Simulation summary

Formula & Space group & Method & Lowest zone-center optical phonon frequency (negative if imaginary) [cm^-1] \\
\hline
NiPbO$_{3}$ (nickel lead oxide) & R$\bar{3}$, #148 & HSEsol & 89.36 \\